Compound  Symmetry  System  Functional  Remark  Calculated bandgap [eV]
HgBa2AsSb (100) surface  #11  film 15.3 angstroms in thickness  HSE06  -  0.83
Sr5Si4  #12  -  HSE06  -  0.00
Zr2InAl  I4/mmm  (100) surface, 4.3 Å film  HSE06  -  0.00
NaKO  #65  -  r2SCAN  -  1.16
CoTlCl3 (10-10) surface  #194  film 5.9 angstroms in thickness  HSE06  doubtful: the cells may be in different spin or electronic states, so their differences needn't come from the stated change  3.91
GdFeC2  Amm2  -  HISS  -  0.00
BiAu2Sr2  -  (110) surface slab, thickness: approx. 14 Å, indexing: ordered cell, substitution: Ca for outermost Sr  HISS  -  0.00
Ti4WRu3  P4/mmm  -  r2SCAN  -  0.00